Calculated properties

Task: estimate the scalar-relativistic Hartree-Fock result for an isolated pair of neutral Cl and Ni atoms (lowest electronic state found, relative to the separate atoms) (remark: not checked against measurements).
Answer: interatomic potential at 1.1 Å 40.78 eV, interatomic potential at 1.2 Å 26.98 eV, interatomic potential at 1.3 Å 17.50 eV, interatomic potential at 1.4 Å 10.89 eV, interatomic potential at 1.5 Å 6.374 eV and interatomic potential at 1.6 Å 3.370 eV

Q: What does scalar-relativistic MP2 give for an isolated pair of neutral Zn and Br atoms (lowest electronic state found, relative to the separate atoms) (remark: not checked against measurements)?
A: The interatomic potential at 0.8 Å is 305.7 eV, the interatomic potential at 0.9 Å is 178.7 eV, the interatomic potential at 1 Å is 108.9 eV, the interatomic potential at 1.1 Å is 68.24 eV, the interatomic potential at 1.2 Å is 43.26 eV and the interatomic potential at 1.3 Å is 27.25 eV.